DFT results

1. Ca2Ge7O16 (space group P-4b2), V on Ge's site, site 4g at 0.37 0.87 0: HSE06 emission width at 300 K (electron capture at charge +1) 0.73 eV
2. AgTiO(AsO4) (space group C2/c, #15), (11-1) slab, outermost layer O, subsurface Ti, from the bulk band edges: r2SCAN ionization potential 6.21 eV